According to LAK on r2SCAN geometries, an In atom (bonded to 5 O at 2.08 to 2.19 Å) (the higher in coupling of 2 such) in amorphous multicomponent oxide with In, Ga and Zn cations in a mole ratio of 10:1:1 (defect-free, quenched sample 4) (remark: such values missed their lab check, which had only other elements; a learned potential made the glass) has a quadrupole coupling constant C_Q of ¹¹⁵In of 202 MHz.